DFT results

Task: estimate the DFT-PBEsol result for As_Se in trigonal SnGe₂SeTe₂ (P3m1) (1 out of 4).
Answer: lattice parameter a 4.146 Å, unit-cell parameter c 10.43 Å, mean dopant–neighbour distance over the 6 closest atoms 2.833 Å and relative change in volume per atom -1.743 %

Q: What does PBE+D3(BJ) give for a nanosheet of monoclinic BiTaS₄ (Cm) (3 ML) (remark: doubtful: the cells may differ in a second way, such as a distortion that only some of them made, so their differences needn't come from the stated change)?
A: The vacuum work function is 6.13 eV.

Q: What does DFT-PBEsol give for orthorhombic NbTi₃Si₄ (Pmmm) (at a (001) biaxial strain of -1.2%, indices referred to the ordered structure's axes)?
A: The D(E) averaged from about 0.4 eV below to about 0.4 eV above EF is 0.583 states/eV per atom.

Task: estimate the DFT (r2SCAN) result for rhombohedral Hf₂CO (R3̄m).
Answer: D(E) averaged from about 0.2 eV below to about 0.2 eV above EF 0.249 states/eV per atom

Q: What does DFT (r2SCAN) give for the (110) surface of chalcopyrite AgInSe2 (I-42d) (10.7 Å film)?
A: The VBM depth below vacuum is 5.89 eV.

Task: estimate the EAM (force field) result for a (110)-oriented orthorhombic FeCoPt₂ surface (Pmmm) (8.8 Å thick).
Answer: surface energy σ 2.46 J/m^2

Task: estimate the DFT (LDA) result for v_N⁰ (next to 4 In, 1 Sc and 1 Y) in tetragonal YScInN₃ (I4mm) (30-atom simulation cell, with respect to the elemental phases) (remark: doubtful: it includes the strain energy of another functional's geometry).
Answer: energy of formation 2.12 eV

Task: estimate the DFT-PBEsol result for MgCdSe2 (I-42d).
Answer: lattice parameter a 6.001 Å and unit-cell parameter c 12.06 Å

Q: What does revPBE give for a (010)-oriented monoclinic ordered Ga₀.₇₅Al₀.₂₅P₀.₅As₀.₅ surface (Cm) (3.9 Å thick)?
A: The electron affinity is 3.58 eV.

Task: estimate the DFT-PBEsol result for C_Ge in triclinic GeSi₅ (P1̄) (1 out of 4).
Answer: lattice parameter a 3.805 Å, unit cell dimension b 6.594 Å, unit-cell parameter c 10.03 Å, mean dopant–neighbour distance over the 4 closest atoms 2.028 Å and relative change in volume per atom -5.530 %

Task: estimate the MACE-MPA-0 (machine-learned potential) result for face-centered cubic Zn.
Answer: single-crystal elastic constant C11 93.47 GPa, single-crystal elastic constant C12 47.18 GPa and single-crystal elastic constant C44 -1.84 GPa

Q: What does PBE0@PBE give for the (11-20) surface of Ga2AlP2As (P3m1) (3.9 Å film)?
A: The VBM depth below vacuum is 6.39 eV.

Task: estimate the WC result for the (311) surface of Al (Fm-3m) (3.6 Å film).
Answer: vacuum work function 4.47 eV
When Al (Fm-3m) is measured, the work function is 4.08 eV (approximate, electrode metal).

Task: estimate the DFT (r2SCAN) result for a (101)-oriented tetragonal Zr₂Al surface (I4/mcm) (12.7 Å thick).
Answer: surface energy σ 1.77 J/m^2

Task: estimate the DFT (LDA) result for β-ZrNCl.
Answer: hole eff. mass (directional harmonic avg.) 0.906 m_e

Q: What does MACE-MPA-0 (machine-learned potential) give for As_N in tetragonal Ti₂CN (I4₁/amd) (1 out of 8)?
A: The substitution energy E_sub is 5.14 eV.

Q: What does DFT (LDA) give for a (110)-oriented orthorhombic TiMoSi₄ surface (F222) (6.0 Å thick)?
A: The D(E) averaged from about 0.2 eV below to about 0.2 eV above EF is 0.622 states/eV per atom.

Task: estimate the DFT (LDA) result for As_Se (6-fold site) in a sheet of Sb₂SeTe₂ (1 out of 4) (remark: doubtful).
Answer: vacuum work function 5.23 eV

Task: estimate the DFT-PBEsol result for TiGeO4 (Cmmm).
Answer: atomic volume 9.9 Å³/atom

Task: estimate the DFT (r2SCAN) result for Sb_Si (site 1 of 5) in trigonal ordered Ge₀.₃₇₅Si₀.₆₂₅ (P3m1) (-3% biaxial strain in the (0001) plane, 1/20 doping) (remark: doubtful: it includes the strain energy of another functional's geometry).
Answer: substitution energy E_sub 1.29 eV

Task: estimate the DFT (LDA) result for a (010)-oriented monoclinic GeSiN₂O surface (Cc) (5.6 Å thick).
Answer: theoretical energy band gap 2.02 eV

Task: estimate the AM05 result for Ag_Ni (site 2 of 2) in orthorhombic CoNi₄Si₁₀ (Immm) (1 out of 8).
Answer: D(E) averaged from about 0.4 eV below to about 0.4 eV above EF 0.274 states/eV per atom

Q: What does DFT-PBEsol give for a (0001) thin film of MgTiO₃ (thickness ≈ 9 Å, Sn substituted for the outermost Mg)?
A: The theoretical energy band gap is 2.84 eV.

Q: What does DFT-PBEsol give for a (112̄0)-oriented rhombohedral CoMnN₂ surface (R3m) (6.0 Å thick) (remark: doubtful)?
A: The vacuum work function is 5.24 eV.